Calculated properties

Compound, Space group, Case, Functional, Result, experimental value
Cu2SiO3, "P1, no. 1", -, r2SCAN, mass per unit volume 4.48 g/cm3; signed distance to the hull of all other phases (positive above) 43 meV per atom; energy of cohesion 5.22 eV atom⁻¹, -
Ti2VN3, "P2/c, no. 13", -, r2SCAN, mass per unit volume 5.59 g/cm3; signed distance to the hull of all other phases (positive above) 27 meV per atom; energy of cohesion 6.45 eV atom⁻¹; DOS at the Fermi level 0.37 per eV per atom, -
Bi2MnFeO6, "P1, no. 1", -, r2SCAN, mass per unit volume 8.36 g/cm3; energy of cohesion 4.51 eV atom⁻¹, -
antiperovskite Fe3NiN, -, -, r2SCAN, mass per unit volume 7.47 g/cm3; signed distance to the hull of all other phases (positive above) 57 meV per atom; energy of cohesion 4.74 eV atom⁻¹; DOS at the Fermi level 0.73 per eV per atom, -
CaYMgNbO6, "P21, no. 4", -, r2SCAN, mass per unit volume 4.83 g/cm3; signed distance to the hull of all other phases (positive above) 1 meV per atom; energy of cohesion 6.48 eV atom⁻¹, -
La2TiWS6, "P21/m, no. 11", -, r²SCAN+rVV10, mass per unit volume 5.88 g/cm3; signed distance to the hull of all other phases (positive above) 79 meV per atom; energy of cohesion 5.84 eV atom⁻¹; DOS at the Fermi level 0.09 per eV per atom, -
LiPtSn, "P63/mmc, no. 194", -, r2SCAN, mass per unit volume 10.21 g/cm3; signed distance to the hull of all other phases (positive above) -11 meV per atom; energy of cohesion 4.15 eV atom⁻¹; DOS at the Fermi level 0.30 per eV per atom, -
NaMnO2, Pmmn, -, r²SCAN+U, mass per unit volume 4.23 g/cm3; signed distance to the hull of all other phases (positive above) -65 meV per atom, density 4.2 g/cm³ (β)
Cd3Fe5Ga4S16, P1, -, r2SCAN, mass per unit volume 3.76 g/cm3; signed distance to the hull of all other phases (positive above) 28 meV per atom; energy of cohesion 3.73 eV atom⁻¹, -
Ti3VRu8Ge4, Pm-3m, -, r2SCAN, mass per unit volume 9.82 g/cm3; signed distance to the hull of all other phases (positive above) 0 meV per atom; energy of cohesion 5.97 eV atom⁻¹; DOS at the Fermi level 0.04 per eV per atom, -
Pd3B2, P63/mmc, -, r2SCAN, mass per unit volume 9.50 g/cm3; signed distance to the hull of all other phases (positive above) 236 meV per atom; energy of cohesion 4.95 eV atom⁻¹; DOS at the Fermi level 0.33 per eV per atom, -
Mg3MnCoNi, "F-43m, no. 216", -, r2SCAN, mass per unit volume 4.30 g/cm3; signed distance to the hull of all other phases (positive above) 58 meV per atom; energy of cohesion 3.02 eV atom⁻¹; DOS at the Fermi level 0.55 per eV per atom, -
PtSi2O6, "I4/mmm, no. 139", -, r2SCAN, mass per unit volume 4.04 g/cm3; signed distance to the hull of all other phases (positive above) 292 meV per atom; energy of cohesion 5.49 eV atom⁻¹; DOS at the Fermi level 0.14 per eV per atom, -
Ge3SiTe5, Pc, -, r²SCAN+rVV10, mass per unit volume 5.55 g/cm3; signed distance to the hull of all other phases (positive above) 37 meV per atom; energy of cohesion 3.32 eV atom⁻¹; DOS at the Fermi level 0.12 per eV per atom, -
Gd2MoO5, "C2/m, no. 12", -, r2SCAN, mass per unit volume 7.47 g/cm3; signed distance to the hull of all other phases (positive above) 17 meV per atom; energy of cohesion 6.66 eV atom⁻¹; DOS at the Fermi level 0.09 per eV per atom, -
ordered Mg0.5Zn0.5GeAs1.5P0.5, "P1, no. 1", -, r²SCAN+rVV10, mass per unit volume 4.49 g/cm3; signed distance to the hull of all other phases (positive above) 24 meV per atom; energy of cohesion 3.32 eV atom⁻¹, -
Zr3B2P8O24F10, "P-1, no. 2", -, r²SCAN+rVV10, mass per unit volume 3.13 g/cm3; energy of cohesion 5.75 eV atom⁻¹, -
Ta8Zn11, "P-6m2, no. 187", spin-restricted, r2SCAN, mass per unit volume 12.59 g/cm3; energy of cohesion 4.36 eV atom⁻¹; DOS at the Fermi level 0.352 per eV per atom, -
MnCo2CuInSi, "P3m1, no. 156", -, r2SCAN, mass per unit volume 7.87 g/cm3; signed distance to the hull of all other phases (positive above) 51 meV per atom; energy of cohesion 4.24 eV atom⁻¹; DOS at the Fermi level 0.31 per eV per atom, -
Co(SO4)F, P-1, -, r²SCAN+U+rVV10, mass per unit volume 3.56 g/cm3; signed distance to the hull of all other phases (positive above) 35 meV per atom, -
Ba4MnFeTa2O12, "P42/mmc, no. 131", -, r2SCAN, mass per unit volume 7.51 g/cm3; energy of cohesion 6.26 eV atom⁻¹, -
GaSiAsTe, "P3m1, no. 156", spin-restricted, r2SCAN, mass per unit volume 4.51 g/cm3; energy of cohesion 3.36 eV atom⁻¹, -
ZnPd2SiO5, "P2221, no. 17", -, r2SCAN, mass per unit volume 5.75 g/cm3; signed distance to the hull of all other phases (positive above) 47 meV per atom; energy of cohesion 4.77 eV atom⁻¹; DOS at the Fermi level 0.08 per eV per atom, -
Cd2MnO4, "I4/mmm, no. 139", -, r2SCAN, mass per unit volume 7.22 g/cm3; signed distance to the hull of all other phases (positive above) 166 meV per atom; energy of cohesion 3.85 eV atom⁻¹, -
Ta2CuB2, C2/m, -, r2SCAN, mass per unit volume 13.16 g/cm3; signed distance to the hull of all other phases (positive above) 38 meV per atom; energy of cohesion 7.11 eV atom⁻¹; DOS at the Fermi level 0.21 per eV per atom, -
ScFeIr2, "Fm-3m, no. 225", -, r2SCAN, mass per unit volume 13.40 g/cm3; energy of cohesion 6.30 eV atom⁻¹; DOS at the Fermi level 0.231 per eV per atom, -
Mg3HfO5, "Pmma, no. 51", -, r2SCAN, mass per unit volume 5.63 g/cm3; signed distance to the hull of all other phases (positive above) 53 meV per atom; energy of cohesion 6.05 eV atom⁻¹, -
ordered CrSeI0.5Br0.5, "Imm2, no. 44", -, r²SCAN+rVV10, mass per unit volume 5.15 g/cm3; signed distance to the hull of all other phases (positive above) 20 meV per atom; energy of cohesion 3.47 eV atom⁻¹, -
Sr2Lu2O5, P21/m, -, r2SCAN, mass per unit volume 7.62 g/cm3; signed distance to the hull of all other phases (positive above) 38 meV per atom; energy of cohesion 6.39 eV atom⁻¹, -
MoSbP, "C2/m, no. 12", -, r²SCAN+rVV10, mass per unit volume 7.43 g/cm3; energy of cohesion 4.16 eV atom⁻¹; DOS at the Fermi level 0.36 per eV per atom, -
V3SnC, "Pm-3m, no. 221", -, r2SCAN, mass per unit volume 6.86 g/cm3; signed distance to the hull of all other phases (positive above) 105 meV per atom; energy of cohesion 5.27 eV atom⁻¹; DOS at the Fermi level 0.75 per eV per atom, -
NiPd2O3, "Pnma, no. 62", -, r2SCAN, mass per unit volume 7.59 g/cm3; signed distance to the hull of all other phases (positive above) 37 meV per atom; energy of cohesion 4.32 eV atom⁻¹, -